Computed values

| Compound | System | Functional | Remark | Initial-state N 1s binding energy shift due to the defect, for a single atom 3.3 Å from the defect centre [eV] | Initial-state O 1s binding energy shift due to the defect, for a single atom 3.3 Å from the defect centre [eV] | Initial-state O 1s binding energy shift due to the defect, for a single atom 3.4 Å from the defect centre [eV] | Initial-state N 1s binding energy shift due to the defect, for a single atom 3.4 Å from the defect centre [eV] |
|---|---|---|---|---|---|---|---|
| MIM structure with a monoclinic ZrO₂(010) dielectric, TiN(001) electrodes and 5.5 × 10¹⁴ cm⁻² of excess O | interstitial C (1.3 Å outside the electrode's outer plane; nearest its centre are C at 0.0 Å, O at 1.3 Å and O at 1.3 Å) in a stack | PBEsol on r2SCAN geometries | atoms' shifts narrowly missed their lab check; one small model of the interface | 0.06 | 0.18 | 0.15 | 0.19 |